Simulation summary

Task: estimate the rVV10 result for Sb2 Sn1 Te4 (space group No. 166).
Answer: lowest optical phonon at the zone centre (negative if imaginary) 32.96 cm⁻¹

Task: estimate the GAM result for La1 O6 Ru1 Sr2 (space group No. 148) (remark: not the ground state).
Answer: electron effective mass 0.98 m_e

Task: estimate the mBEEF result for La1 Na1 S1 Se1 (space group No. 12).
Answer: volume 26.8 Å³/atom

Task: estimate the SCAN result for BaSb (space group P-6m2) (remark: doubtful: it includes the strain energy of another functional's geometry).
Answer: formation energy -1.13 eV/atom